Computed values

r²SCAN gives Au$_{4}$AgPd (C2/m) (remark: elastically unstable) a second-order elastic constant C$_{46}$ of 31.4 GPa.
r²SCAN+rVV10 predicts that La$_{6}$As$_{3}$TeSe$_{2}$ (C2/m) has a second-order elastic constant C$_{11}$ of 159 GPa, a second-order elastic constant C$_{12}$ of 23.1 GPa, a second-order elastic constant C$_{13}$ of 28.3 GPa, a second-order elastic constant C$_{22}$ of 122 GPa, a second-order elastic constant C$_{23}$ of 68.2 GPa and a second-order elastic constant C$_{33}$ of 115 GPa.
r²SCAN gives Ag$_{2}$SbPS$_{4}$ (Cm) a second-order elastic constant C$_{44}$ of 0.5 GPa, a second-order elastic constant C$_{55}$ of 10.1 GPa, a second-order elastic constant C$_{66}$ of 13.3 GPa, a second-order elastic constant C$_{15}$ of 5.6 GPa, a second-order elastic constant C$_{25}$ of 1.2 GPa and a second-order elastic constant C$_{35}$ of -4.1 GPa.
r²SCAN gives InPtAgO$_{4}$ (Imma) a second-order elastic constant C$_{44}$ of 42.3 GPa, a second-order elastic constant C$_{55}$ of 44.5 GPa and a second-order elastic constant C$_{66}$ of 23.4 GPa.
r²SCAN+U predicts that FeMg$_{30}$CaO$_{32}$ (P4/mmm) has a second-order elastic constant C$_{11}$ of 302 GPa, a second-order elastic constant C$_{12}$ of 92.4 GPa, a second-order elastic constant C$_{13}$ of 95.6 GPa, a second-order elastic constant C$_{33}$ of 309 GPa, a second-order elastic constant C$_{44}$ of 148 GPa and a second-order elastic constant C$_{66}$ of 144 GPa.
r²SCAN gives Ac (Fm-3m) a second-order elastic constant C$_{11}$ of 29.7 GPa, a second-order elastic constant C$_{12}$ of 18.4 GPa and a second-order elastic constant C$_{44}$ of 16.6 GPa.
r²SCAN predicts that CuCaP$_{2}$ (Cmcm) has a second-order elastic constant C$_{44}$ of 35.0 GPa, a second-order elastic constant C$_{55}$ of 12.0 GPa and a second-order elastic constant C$_{66}$ of 53.3 GPa.
r²SCAN predicts that Ga$_{3}$IrY$_{4}$ (Pmm2) has a second-order elastic constant C$_{44}$ of 40.9 GPa, a second-order elastic constant C$_{55}$ of 28.8 GPa and a second-order elastic constant C$_{66}$ of 61.7 GPa.
r²SCAN gives La$_{3}$Rh$_{2}$C$_{2}$N$_{3}$ (I4/mmm) a second-order elastic constant C$_{11}$ of 234 GPa, a second-order elastic constant C$_{12}$ of 165 GPa, a second-order elastic constant C$_{13}$ of 97.4 GPa, a second-order elastic constant C$_{33}$ of 328 GPa, a second-order elastic constant C$_{44}$ of 69.8 GPa and a second-order elastic constant C$_{66}$ of 131 GPa.
r²SCAN gives SrAgAsO4 (Cmcm) a second-order elastic constant C$_{11}$ of 132 GPa, a second-order elastic constant C$_{12}$ of 43.7 GPa, a second-order elastic constant C$_{13}$ of 66.5 GPa, a second-order elastic constant C$_{22}$ of 146 GPa, a second-order elastic constant C$_{23}$ of 67.9 GPa and a second-order elastic constant C$_{33}$ of 140 GPa.
r²SCAN gives Sc5Ru (C2/m) a second-order elastic constant C$_{46}$ of -4.5 GPa.
r²SCAN+rVV10 gives Au$_{2}$BaGeSeS$_{3}$ (P1) a second-order elastic constant C$_{11}$ of 86.8 GPa, a second-order elastic constant C$_{12}$ of 29.5 GPa, a second-order elastic constant C$_{13}$ of 28.2 GPa, a second-order elastic constant C$_{22}$ of 43.4 GPa, a second-order elastic constant C$_{23}$ of 29.8 GPa and a second-order elastic constant C$_{33}$ of 39.5 GPa.
r²SCAN gives CoY$_{3}$La (C2/m) a second-order elastic constant C$_{44}$ of 20.4 GPa, a second-order elastic constant C$_{55}$ of 22.2 GPa, a second-order elastic constant C$_{66}$ of 24.5 GPa, a second-order elastic constant C$_{15}$ of 1.5 GPa, a second-order elastic constant C$_{25}$ of 4.0 GPa and a second-order elastic constant C$_{35}$ of 2.0 GPa.
r²SCAN+U gives PbV6O11 (Cc) a second-order elastic constant C$_{44}$ of 81.9 GPa, a second-order elastic constant C$_{55}$ of 89.2 GPa, a second-order elastic constant C$_{66}$ of 65.8 GPa, a second-order elastic constant C$_{15}$ of -2.1 GPa, a second-order elastic constant C$_{25}$ of 4.0 GPa and a second-order elastic constant C$_{35}$ of -1.9 GPa.
r²SCAN gives ZnTa$_{4}$Ge (P4/mcc) a second-order elastic constant C$_{11}$ of 346 GPa, a second-order elastic constant C$_{12}$ of 149 GPa, a second-order elastic constant C$_{13}$ of 132 GPa, a second-order elastic constant C$_{33}$ of 354 GPa, a second-order elastic constant C$_{44}$ of 149 GPa and a second-order elastic constant C$_{66}$ of 126 GPa.
r²SCAN predicts that MoVHf (Imma) has a second-order elastic constant C$_{44}$ of 60.7 GPa, a second-order elastic constant C$_{55}$ of 46.3 GPa and a second-order elastic constant C$_{66}$ of 47.6 GPa.
r²SCAN gives Cu$_{2}$SiSe$_{3}$ (Cc) a second-order elastic constant C$_{44}$ of 28.1 GPa, a second-order elastic constant C$_{55}$ of 26.0 GPa, a second-order elastic constant C$_{66}$ of 35.1 GPa, a second-order elastic constant C$_{15}$ of 10.7 GPa, a second-order elastic constant C$_{25}$ of -11.4 GPa and a second-order elastic constant C$_{35}$ of -0.8 GPa.
r²SCAN+U gives CuMn$_{2}$Ti$_{3}$P$_{6}$O$_{24}$ (P1) a second-order elastic constant C$_{24}$ of 17.3 GPa, a second-order elastic constant C$_{25}$ of 9.4 GPa, a second-order elastic constant C$_{26}$ of 14.4 GPa, a second-order elastic constant C$_{34}$ of 0.1 GPa, a second-order elastic constant C$_{35}$ of -16.8 GPa and a second-order elastic constant C$_{36}$ of -3.7 GPa.
r²SCAN gives Ag$_{3}$CoY$_{4}$ (P4/mmm) a second-order elastic constant C$_{11}$ of 110 GPa, a second-order elastic constant C$_{12}$ of 47.5 GPa, a second-order elastic constant C$_{13}$ of 56.9 GPa, a second-order elastic constant C$_{33}$ of 108 GPa, a second-order elastic constant C$_{44}$ of 35.6 GPa and a second-order elastic constant C$_{66}$ of 34.6 GPa.
r²SCAN+rVV10 gives CrNb2Se6 (P-1) a second-order elastic constant C$_{11}$ of 105 GPa, a second-order elastic constant C$_{12}$ of 14.3 GPa, a second-order elastic constant C$_{13}$ of 15.8 GPa, a second-order elastic constant C$_{22}$ of 40.8 GPa, a second-order elastic constant C$_{23}$ of 31.2 GPa and a second-order elastic constant C$_{33}$ of 62.0 GPa.
r²SCAN+U gives Ca2Fe22O33 (P1) a second-order elastic constant C$_{11}$ of 262 GPa, a second-order elastic constant C$_{12}$ of 125 GPa, a second-order elastic constant C$_{13}$ of 117 GPa, a second-order elastic constant C$_{22}$ of 255 GPa, a second-order elastic constant C$_{23}$ of 122 GPa and a second-order elastic constant C$_{33}$ of 281 GPa.
r²SCAN gives barium magnesium diphosphate (BaMgP$_{2}$O$_{7}$) (P2$_{1}$/c) a second-order elastic constant C$_{44}$ of 39.1 GPa, a second-order elastic constant C$_{55}$ of 37.4 GPa, a second-order elastic constant C$_{66}$ of 52.1 GPa, a second-order elastic constant C$_{15}$ of -5.5 GPa, a second-order elastic constant C$_{25}$ of -4.7 GPa and a second-order elastic constant C$_{35}$ of 2.3 GPa.
r²SCAN predicts that Pt$_{2}$Rh$_{9}$Cr (P4/mmm) has a second-order elastic constant C$_{11}$ of 404 GPa, a second-order elastic constant C$_{12}$ of 196 GPa, a second-order elastic constant C$_{13}$ of 188 GPa, a second-order elastic constant C$_{33}$ of 402 GPa, a second-order elastic constant C$_{44}$ of 172 GPa and a second-order elastic constant C$_{66}$ of 183 GPa.
r²SCAN+rVV10 predicts that C$_{20}$H$_{36}$I$_{2}$N$_{4}$NiO$_{2}$ (P-1) has a second-order elastic constant C$_{45}$ of 0.1 GPa, a second-order elastic constant C$_{46}$ of 1.1 GPa and a second-order elastic constant C$_{56}$ of 0.1 GPa.
r²SCAN predicts that Al$_{2}$InBiS$_{6}$ (C2/c) has a second-order elastic constant C$_{44}$ of 33.8 GPa, a second-order elastic constant C$_{55}$ of 31.4 GPa, a second-order elastic constant C$_{66}$ of 22.3 GPa, a second-order elastic constant C$_{15}$ of 1.4 GPa, a second-order elastic constant C$_{25}$ of 2.4 GPa and a second-order elastic constant C$_{35}$ of -7.3 GPa.
r²SCAN+rVV10 gives C14H14CoN8O2 (P21/c) a second-order elastic constant C$_{11}$ of 20.2 GPa, a second-order elastic constant C$_{12}$ of 11.0 GPa, a second-order elastic constant C$_{13}$ of 10.7 GPa, a second-order elastic constant C$_{22}$ of 42.1 GPa, a second-order elastic constant C$_{23}$ of 18.3 GPa and a second-order elastic constant C$_{33}$ of 21.0 GPa.
r²SCAN predicts that Cu$_{4}$YCa (Imm2) has a second-order elastic constant C$_{11}$ of 122 GPa, a second-order elastic constant C$_{12}$ of 57.1 GPa, a second-order elastic constant C$_{13}$ of 76.1 GPa, a second-order elastic constant C$_{22}$ of 92.3 GPa, a second-order elastic constant C$_{23}$ of 47.2 GPa and a second-order elastic constant C$_{33}$ of 113 GPa.
r²SCAN predicts that SrScO$_{4}$B (Pnma) has a second-order elastic constant C$_{11}$ of 255 GPa, a second-order elastic constant C$_{12}$ of 87.2 GPa, a second-order elastic constant C$_{13}$ of 87.3 GPa, a second-order elastic constant C$_{22}$ of 173 GPa, a second-order elastic constant C$_{23}$ of 54.5 GPa and a second-order elastic constant C$_{33}$ of 226 GPa.
r²SCAN+rVV10 predicts that NbTa$_{2}$Te$_{6}$ (C2/m) has a second-order elastic constant C$_{44}$ of 33.5 GPa, a second-order elastic constant C$_{55}$ of 21.8 GPa, a second-order elastic constant C$_{66}$ of 33.5 GPa, a second-order elastic constant C$_{15}$ of 2.8 GPa, a second-order elastic constant C$_{25}$ of 5.5 GPa and a second-order elastic constant C$_{35}$ of 25.7 GPa.
r²SCAN+rVV10 gives C$_{14}$H$_{12}$Cl$_{2}$O$_{2}$ (P-1) a second-order elastic constant C$_{24}$ of 0.3 GPa, a second-order elastic constant C$_{25}$ of -0.3 GPa, a second-order elastic constant C$_{26}$ of 7.4 GPa, a second-order elastic constant C$_{34}$ of 1.1 GPa, a second-order elastic constant C$_{35}$ of 0.0 GPa and a second-order elastic constant C$_{36}$ of 2.4 GPa.
r²SCAN gives AuVNb (P-1) a second-order elastic constant C$_{11}$ of 280 GPa, a second-order elastic constant C$_{12}$ of 108 GPa, a second-order elastic constant C$_{13}$ of 119 GPa, a second-order elastic constant C$_{22}$ of 186 GPa, a second-order elastic constant C$_{23}$ of 121 GPa and a second-order elastic constant C$_{33}$ of 266 GPa.
r²SCAN predicts that LaYCu2Ge2 (P-3m1) has a second-order elastic constant C$_{11}$ of 191 GPa, a second-order elastic constant C$_{12}$ of 51.6 GPa, a second-order elastic constant C$_{13}$ of 57.4 GPa, a second-order elastic constant C$_{33}$ of 115 GPa, a second-order elastic constant C$_{44}$ of 56.6 GPa and a second-order elastic constant C$_{14}$ of 7.9 GPa.